Calculated properties

Al2GeS (I-42d, #122) by DFT-PBEsol → formation energy -0.40 eV/atom